Calculated properties

Within HSEsol, SeOCl2 (P21/m) (at 0.5 GPa) is found to have an absorption edge at α = 10 μm⁻¹ of 4.404 eV, an optical reflectance for 589 nm light of 12.01 %, a refractive index at a wavelength of 589 nm of 2.060, an optical extinction coefficient at a wavelength of 589 nm of 0.000, a refractive index at a wavelength of 193 nm of 1.500 and an optical extinction coefficient at a wavelength of 193 nm of 1.107.
Within HSE06, PbZn5S4Te2 (R3, No. 146) is found to have an absorption edge at α = 10 μm⁻¹ of 3.461 eV, an optical reflectance for 589 nm light of 19.92 %, a refractive index at a wavelength of 589 nm of 2.612, an optical extinction coefficient at a wavelength of 589 nm of 0.000, a refractive index at a wavelength of 193 nm of 2.293 and an optical extinction coefficient at a wavelength of 193 nm of 1.876.
GaAl2B2P5 (R3m) (on the lattice of GaAl2B2As5) was studied in PBEsol, where its absorption edge at α = 10 μm⁻¹ equals 2.331 eV, its optical reflectance for 589 nm light equals 35.77 %, its refractive index at a wavelength of 589 nm equals 3.957, its optical extinction coefficient at a wavelength of 589 nm equals 0.264, its refractive index at a wavelength of 193 nm equals 1.284 and its optical extinction coefficient at a wavelength of 193 nm equals 2.705.
H4Pb2CuO4I2 (P4mm) was studied in r2SCAN, where its absorption edge at α = 10 μm⁻¹ equals 3.608 eV, its optical reflectance for 589 nm light equals 15.51 %, its refractive index at a wavelength of 589 nm equals 2.299, its optical extinction coefficient at a wavelength of 589 nm equals 0.025, its refractive index at a wavelength of 193 nm equals 1.883 and its optical extinction coefficient at a wavelength of 193 nm equals 1.970.
CdNb2O6 (cadmium metaniobate) (C2/m, No. 12) was studied in DSH, where its absorption edge at α = 10 μm⁻¹ equals 6.555 eV, its optical reflectance for 589 nm light equals 11.30 %, its refractive index at a wavelength of 589 nm equals 2.013, its optical extinction coefficient at a wavelength of 589 nm equals 0.000, its refractive index at a wavelength of 193 nm equals 2.822 and its optical extinction coefficient at a wavelength of 193 nm equals 0.061.
Rb2SnH5F (I4mm) was studied in TASK, where its absorption edge at α = 10 μm⁻¹ equals 6.601 eV, its optical reflectance for 589 nm light equals 4.656 %, its refractive index at a wavelength of 589 nm equals 1.550, its optical extinction coefficient at a wavelength of 589 nm equals 0.000, its refractive index at a wavelength of 193 nm equals 1.949 and its optical extinction coefficient at a wavelength of 193 nm equals 0.060.
Within r2SCAN, Mg5HgS4Se2 (P3m1, No. 156) ((11-20)-plane biaxial strain: -4.5%) is found to have an absorption edge at α = 10 μm⁻¹ of 3.585 eV, an optical reflectance for 589 nm light of 15.87 %, a refractive index at a wavelength of 589 nm of 2.304, an optical extinction coefficient at a wavelength of 589 nm of 0.194, a refractive index at a wavelength of 193 nm of 2.892 and an optical extinction coefficient at a wavelength of 193 nm of 1.486.
La2PbI2 (R-3m, No. 166) ((001)-plane biaxial strain: +1%) was studied in M05-2X, where its absorption edge at α = 10 μm⁻¹ equals 3.055 eV, its optical reflectance for 589 nm light equals 22.14 %, its refractive index at a wavelength of 589 nm equals 2.778, its optical extinction coefficient at a wavelength of 589 nm equals 0.000, its refractive index at a wavelength of 193 nm equals 2.485 and its optical extinction coefficient at a wavelength of 193 nm equals 1.675.
chalcopyrite AGSe (+2.25% shear deformation between [001] and [110]) was studied in HSE06, where its absorption edge at α = 10 μm⁻¹ equals 2.965 eV, its optical reflectance for 589 nm light equals 22.39 %, its refractive index at a wavelength of 589 nm equals 2.777, its optical extinction coefficient at a wavelength of 589 nm equals 0.215, its refractive index at a wavelength of 193 nm equals 2.268 and its optical extinction coefficient at a wavelength of 193 nm equals 1.490. When unstrained AgGaSe2 (chalcopyrite, I-42d) is measured, the refractive index is 2.57.
Within DD-PBE0, InAlCl6 (C2) (+1.5% uniaxial strain along [100], other dimensions held) is found to have an absorption edge at α = 10 μm⁻¹ of 6.877 eV, an optical reflectance for 589 nm light of 7.170 %, a refractive index at a wavelength of 589 nm of 1.731, an optical extinction coefficient at a wavelength of 589 nm of 0.000, a refractive index at a wavelength of 193 nm of 2.032 and an optical extinction coefficient at a wavelength of 193 nm of 0.000.
Within r2SCAN, CaNbVO6 (P-1, No. 2) (P-1 ordering, 33% unlike pairs) is found to have an absorption edge at α = 10 μm⁻¹ of 3.506 eV, an optical reflectance for 589 nm light of 15.95 %, a refractive index at a wavelength of 589 nm of 2.330, an optical extinction coefficient at a wavelength of 589 nm of 0.000 and a refractive index at a wavelength of 193 nm of 1.992.
Within r²SCAN0, B20 RuGe (P213, No. 198) (uniaxial strain ε = +0.75% along [001]) (remark: doubtful) is found to have an absorption edge at α = 10 μm⁻¹ of 1.363 eV, an optical reflectance for 589 nm light of 46.48 %, a refractive index at a wavelength of 589 nm of 4.852, an optical extinction coefficient at a wavelength of 589 nm of 1.421, a refractive index at a wavelength of 193 nm of 2.733 and an optical extinction coefficient at a wavelength of 193 nm of 2.195.
Sb2STe2 (P2/m, No. 10) (uniaxial strain ε = -2% along [010]) was studied in HLE17, where its absorption edge at α = 10 μm⁻¹ equals 1.127 eV, its optical reflectance for 589 nm light equals 60.50 %, its refractive index at a wavelength of 589 nm equals 5.109, its optical extinction coefficient at a wavelength of 589 nm equals 3.797, its refractive index at a wavelength of 193 nm equals 1.167 and its optical extinction coefficient at a wavelength of 193 nm equals 1.462.
Within r²SCANh, In3GaAl2As6 (Cm, No. 8) ((001)-plane biaxial strain: +2.4%) is found to have an absorption edge at α = 10 μm⁻¹ of 2.306 eV, an optical reflectance for 589 nm light of 33.00 %, a refractive index at a wavelength of 589 nm of 3.674, an optical extinction coefficient at a wavelength of 589 nm of 0.295, a refractive index at a wavelength of 193 nm of 1.581 and an optical extinction coefficient at a wavelength of 193 nm of 2.704.
SrHfSe3 (strontium hafnium selenide) (Amm2, No. 38) was studied in HSE06, where its absorption edge at α = 10 μm⁻¹ equals 2.034 eV, its optical reflectance for 589 nm light equals 31.98 %, its refractive index at a wavelength of 589 nm equals 3.496, its optical extinction coefficient at a wavelength of 589 nm equals 0.587, its refractive index at a wavelength of 193 nm equals 1.838 and its optical extinction coefficient at a wavelength of 193 nm equals 1.356.
Within HSE06+D3, HfOI2 (R3m) (at 0.5 GPa) is found to have an absorption edge at α = 10 μm⁻¹ of 3.522 eV, an optical reflectance for 589 nm light of 22.64 %, a refractive index at a wavelength of 589 nm of 2.807, an optical extinction coefficient at a wavelength of 589 nm of 0.145, a refractive index at a wavelength of 193 nm of 2.219 and an optical extinction coefficient at a wavelength of 193 nm of 1.442.
SiGe (P-4m2) (+1.5% biaxial strain in the (100) plane) was studied in PBEsol, where its absorption edge at α = 10 μm⁻¹ equals 1.742 eV, its optical reflectance for 589 nm light equals 47.88 %, its refractive index at a wavelength of 589 nm equals 5.093, its optical extinction coefficient at a wavelength of 589 nm equals 1.402, its refractive index at a wavelength of 193 nm equals 0.693 and its optical extinction coefficient at a wavelength of 193 nm equals 2.528.
SrCu2GeS4 (P3221, No. 154) was studied in r2SCAN, where its absorption edge at α = 10 μm⁻¹ equals 2.225 eV, its optical reflectance for 589 nm light equals 28.35 %, its refractive index at a wavelength of 589 nm equals 3.242, its refractive index at a wavelength of 193 nm equals 2.247 and its optical extinction coefficient at a wavelength of 193 nm equals 1.332.
LiAlW2O8 (P-3m1, No. 164) was studied in PBEsol0, where its absorption edge at α = 10 μm⁻¹ equals 7.054 eV, its optical reflectance for 589 nm light equals 9.206 %, its refractive index at a wavelength of 589 nm equals 1.871, its optical extinction coefficient at a wavelength of 589 nm equals 0.000, its refractive index at a wavelength of 193 nm equals 2.354 and its optical extinction coefficient at a wavelength of 193 nm equals 0.000.
Pb2Zn2SeTe3 (P-4m2) (on the lattice of Cd2Zn2SeTe3) was studied in AK13, where its absorption edge at α = 10 μm⁻¹ equals 1.989 eV, its optical reflectance for 589 nm light equals 29.61 %, its refractive index at a wavelength of 589 nm equals 3.313, its optical extinction coefficient at a wavelength of 589 nm equals 0.472, its refractive index at a wavelength of 193 nm equals 1.606 and its optical extinction coefficient at a wavelength of 193 nm equals 1.847.
Within PBEsol, Ga2Al3P5 (Cm, No. 8) (uniaxial strain ε = +0.75% along [100]) is found to have an absorption edge at α = 10 μm⁻¹ of 2.942 eV, an optical reflectance for 589 nm light of 31.60 %, a refractive index at a wavelength of 589 nm of 3.568, an optical extinction coefficient at a wavelength of 589 nm of 0.010, a refractive index at a wavelength of 193 nm of 1.195 and an optical extinction coefficient at a wavelength of 193 nm of 2.754.
Within rev-vdW-DF2, Ga5H9 (I4mm) (at 0.5 GPa) is found to have an absorption edge at α = 10 μm⁻¹ of 2.587 eV, an optical reflectance for 589 nm light of 20.85 %, a refractive index at a wavelength of 589 nm of 2.680, an optical extinction coefficient at a wavelength of 589 nm of 0.022, a refractive index at a wavelength of 193 nm of 1.828 and an optical extinction coefficient at a wavelength of 193 nm of 1.562.
hexagonal strontium nickelate was studied in HSE06, where its absorption edge at α = 10 μm⁻¹ equals 3.491 eV, its refractive index at a wavelength of 589 nm equals 2.510 and its optical extinction coefficient at a wavelength of 193 nm equals 1.275.
POCl3 (Pmn21, No. 31) (under 4.5 GPa) was studied in r²SCAN+D3(BJ), where its absorption edge at α = 10 μm⁻¹ equals 5.815 eV, its optical reflectance for 589 nm light equals 8.758 %, its refractive index at a wavelength of 589 nm equals 1.841, its optical extinction coefficient at a wavelength of 589 nm equals 0.000, its refractive index at a wavelength of 193 nm equals 2.261 and its optical extinction coefficient at a wavelength of 193 nm equals 0.352.